Calculated properties

According to optB88-vdW//rev-vdW-DF2, the reaction MoCl5(g) + 5/2 H2(g) → Mo(s) + 5 HCl(g) (remark: this method missed its lab check, putting depositions too far uphill) has an electronic reaction energy ΔEr of 1.02 eV, a Gibbs free energy of reaction at 200 °C and 1 bar partial pressure of each gas of 0.02 eV, a Gibbs free energy of reaction at 300 °C and 1 bar partial pressure of each gas of -0.20 eV and a Gibbs free energy of reaction at 400 °C and 1 bar partial pressure of each gas of -0.40 eV.
According to r²SCAN+rVV10//rev-vdW-DF2, the reaction Rh(acac)3(g) + 9 (CH3)2NNH2(g) → Rh(s) + 9 CH3NCH2(g) + 9 HCN(g) + 6 CO(g) + 39/2 H2(g) (acac: acetylacetonate) (remark: this method missed its lab check, putting depositions too far uphill) has an electronic reaction energy ΔEr of 29.71 eV, a Gibbs free energy of reaction at 200 °C and 1 bar partial pressure of each gas of 0.67 eV, a Gibbs free energy of reaction at 300 °C and 1 bar partial pressure of each gas of -4.17 eV and a Gibbs free energy of reaction at 400 °C and 1 bar partial pressure of each gas of -9.06 eV.
At the optB88-vdW//rev-vdW-DF2 level, the reaction Ru(C6H6)(tmm)(g) + 2 N2H4(g) → Ru(s) + C6H6(g) + 4 HCN(g) + 5 H2(g) (tmm: trimethylenemethane) (remark: this method missed its lab check, putting depositions too far uphill) shows an electronic reaction energy ΔEr of 2.69 eV, a Gibbs free energy of reaction at 200 °C and 1 bar partial pressure of each gas of -3.30 eV, a Gibbs free energy of reaction at 300 °C and 1 bar partial pressure of each gas of -4.27 eV and a Gibbs free energy of reaction at 400 °C and 1 bar partial pressure of each gas of -5.25 eV.
According to r²SCAN+rVV10//rev-vdW-DF2, the reaction Ni(tmeda)Cl2(g) + 5/2 SiH3CH3(g) → NiSi2(s) + tmeda(g) + 1/2 SiCl4(g) + 5/2 H2(g) + 5/2 CH4(g) (tmeda: tetramethylethylenediamine) (remark: this method missed its lab check, putting depositions too far uphill) has an electronic reaction energy ΔEr of -2.33 eV, a Gibbs free energy of reaction at 200 °C and 1 bar partial pressure of each gas of -3.99 eV, a Gibbs free energy of reaction at 300 °C and 1 bar partial pressure of each gas of -4.31 eV and a Gibbs free energy of reaction at 400 °C and 1 bar partial pressure of each gas of -4.64 eV.
At the rev-vdW-DF2 level, the reaction Rh(C2H4)2Cp(g) + 3/2 Al(CH3)2Cl(g) → RhAl(s) + 1/2 AlCl3(g) + CpH(g) + 2 C2H4(g) + 3/2 C2H2(g) + 5/2 H2(g) (remark: this method missed its lab check, putting depositions too far uphill) shows an electronic reaction energy ΔEr of 3.21 eV, a Gibbs free energy of reaction at 200 °C and 1 bar partial pressure of each gas of -0.36 eV, a Gibbs free energy of reaction at 300 °C and 1 bar partial pressure of each gas of -0.98 eV and a Gibbs free energy of reaction at 400 °C and 1 bar partial pressure of each gas of -1.59 eV.
According to RPBE//rev-vdW-DF2, the reaction IrH(PF3)4(g) + SiH4(g) → IrSi(s) + 4 PF3(g) + 5/2 H2(g) (remark: this method missed its lab check, putting depositions too far uphill) has an electronic reaction energy ΔEr of 0.39 eV, a Gibbs free energy of reaction at 200 °C and 1 bar partial pressure of each gas of -3.03 eV, a Gibbs free energy of reaction at 300 °C and 1 bar partial pressure of each gas of -3.66 eV and a Gibbs free energy of reaction at 400 °C and 1 bar partial pressure of each gas of -4.30 eV.
At the optB88-vdW//rev-vdW-DF2 level, the reaction Ti(N(CH3)2)4(g) + 2 SiH4(g) → TiSi2(s) + 4 CH3NCH2(g) + 6 H2(g) (remark: this method missed its lab check, putting depositions too far uphill) shows an electronic reaction energy ΔEr of 5.04 eV, a Gibbs free energy of reaction at 200 °C and 1 bar partial pressure of each gas of -0.04 eV, a Gibbs free energy of reaction at 300 °C and 1 bar partial pressure of each gas of -0.94 eV and a Gibbs free energy of reaction at 400 °C and 1 bar partial pressure of each gas of -1.85 eV.
According to optB88-vdW//rev-vdW-DF2, the reaction RhH(PF3)4(g) + SiCl4(g) + 3/2 H2(g) → RhSi(s) + 4 PF3(g) + 4 HCl(g) (remark: this method missed its lab check, putting depositions too far uphill) has an electronic reaction energy ΔEr of 3.47 eV, a Gibbs free energy of reaction at 200 °C and 1 bar partial pressure of each gas of -0.13 eV, a Gibbs free energy of reaction at 300 °C and 1 bar partial pressure of each gas of -0.82 eV and a Gibbs free energy of reaction at 400 °C and 1 bar partial pressure of each gas of -1.50 eV.
At the optB88-vdW//rev-vdW-DF2 level, the reaction Ir(acac)(CO)2(g) + 1/2 BH3(g) → Ir(s) + 1/2 BH2OC(CH3)(CHC(CH3)(O))(g) + 2 CHCOH(g) + 1/2 CO2(g) (acac: acetylacetonate) (remark: this method missed its lab check, putting depositions too far uphill) shows an electronic reaction energy ΔEr of 4.22 eV, a Gibbs free energy of reaction at 200 °C and 1 bar partial pressure of each gas of 2.92 eV, a Gibbs free energy of reaction at 300 °C and 1 bar partial pressure of each gas of 2.67 eV and a Gibbs free energy of reaction at 400 °C and 1 bar partial pressure of each gas of 2.42 eV.
According to rev-vdW-DF2, the reaction 3 Mo(C6H6)2(g) + 6 SiH2Cl2(g) → Mo3Si(s) + 6 C6H6(g) + SiCl4(g) + 4 SiCl2(g) + 6 H2(g) (remark: this method missed its lab check, putting depositions too far uphill) has an electronic reaction energy ΔEr of -0.34 eV, a Gibbs free energy of reaction at 200 °C and 1 bar partial pressure of each gas of -5.97 eV, a Gibbs free energy of reaction at 300 °C and 1 bar partial pressure of each gas of -7.06 eV and a Gibbs free energy of reaction at 400 °C and 1 bar partial pressure of each gas of -8.15 eV.
At the rev-vdW-DF2 level, the reaction Ti(N(CH3)2)4(g) + 3/2 [AlI3]2(g) + 5/2 H2(g) → Al3Ti(s) + 4 CH3NCH2(g) + 9 HI(g) (remark: this method missed its lab check, putting depositions too far uphill) shows an electronic reaction energy ΔEr of 14.67 eV, a Gibbs free energy of reaction at 200 °C and 1 bar partial pressure of each gas of 8.20 eV, a Gibbs free energy of reaction at 300 °C and 1 bar partial pressure of each gas of 7.05 eV and a Gibbs free energy of reaction at 400 °C and 1 bar partial pressure of each gas of 5.91 eV.
According to r²SCAN+rVV10//rev-vdW-DF2, the reaction WBr5(g) + 2 SiH3N(CH3)2(g) → WSi2(s) + 2 HN(CH3)2(g) + 5/2 Br2(g) + 2 H2(g) (remark: this method missed its lab check, putting depositions too far uphill) has an electronic reaction energy ΔEr of 2.78 eV, a Gibbs free energy of reaction at 200 °C and 1 bar partial pressure of each gas of 0.96 eV, a Gibbs free energy of reaction at 300 °C and 1 bar partial pressure of each gas of 0.59 eV and a Gibbs free energy of reaction at 400 °C and 1 bar partial pressure of each gas of 0.22 eV.
At the rev-vdW-DF2 level, the reaction MoH2Cp2(g) + Si2Cl6(g) + 3 H2(g) → MoSi2(s) + 2 CpH(g) + 6 HCl(g) (remark: this method missed its lab check, putting depositions too far uphill) shows an electronic reaction energy ΔEr of 3.14 eV, a Gibbs free energy of reaction at 200 °C and 1 bar partial pressure of each gas of 0.94 eV, a Gibbs free energy of reaction at 300 °C and 1 bar partial pressure of each gas of 0.47 eV and a Gibbs free energy of reaction at 400 °C and 1 bar partial pressure of each gas of 0.01 eV.
According to RPBE//rev-vdW-DF2, the reaction 5/9 Al3Sc(s) + Al(CH3)2Cl(g) → 2/3 Al4C3(s) + 1/3 ScCl3(s) + 2/9 ScH2(s) + 25/9 H2(g) (remark: this method missed its lab check, putting depositions too far uphill) has an electronic reaction energy ΔEr of 0.68 eV, a Gibbs free energy of reaction at 200 °C and 1 bar partial pressure of each gas of -0.25 eV, a Gibbs free energy of reaction at 300 °C and 1 bar partial pressure of each gas of -0.34 eV and a Gibbs free energy of reaction at 400 °C and 1 bar partial pressure of each gas of -0.44 eV.
At the r²SCAN+rVV10//rev-vdW-DF2 level, the reaction 5 CoSi(s) + Co(CO)4(g) → 3 Co2Si(s) + 2 SiO2(s) + 4 C(s) (remark: this method missed its lab check, putting depositions too far uphill) shows an electronic reaction energy ΔEr of -11.63 eV, a Gibbs free energy of reaction at 200 °C and 1 bar partial pressure of each gas of -9.82 eV, a Gibbs free energy of reaction at 300 °C and 1 bar partial pressure of each gas of -9.47 eV and a Gibbs free energy of reaction at 400 °C and 1 bar partial pressure of each gas of -9.12 eV.
According to rev-vdW-DF2, the reaction 15 AlH3(N(CH3)3)(g) + 2 IrF6(g) → Ir2Al9(s) + 6 AlHF2(g) + 15 N(CH3)3(g) + 39/2 H2(g) (remark: this method missed its lab check, putting depositions too far uphill) has an electronic reaction energy ΔEr of -30.66 eV, a Gibbs free energy of reaction at 200 °C and 1 bar partial pressure of each gas of -46.03 eV, a Gibbs free energy of reaction at 300 °C and 1 bar partial pressure of each gas of -48.99 eV and a Gibbs free energy of reaction at 400 °C and 1 bar partial pressure of each gas of -51.97 eV.